DFT results

Crystal  Space group  System  Theory  V/N [A^3/atom]
Ga3InPSb3  R3m  -  PET-OMat-S (machine-learned potential)  29.1
Cs2OsO2F4  C2/m  +2.4% uniaxial strain along [001]  DFT (r2SCAN)  19.1
ordered AlP0.5As0.5  R-3m  biaxially strained by +2.4% in the (0001) plane  DFT (r2SCAN)  17.6
HfK2H6  P-62m  biaxially strained by +1.5% in the (0001) plane  DFT (r2SCAN)  12.9
Pt10TaHf  C2/m  biaxially strained by -1% in the (001) plane  DFT-PBEsol  15.3
Al3W8B  P422  -  DFT-PBEsol  14.4
CuSc2Mg  P4/mmm  -  HSE03+SOC  20.6
FeV5  P4/mmm  -  hybrid DFT (HSE06)  12.4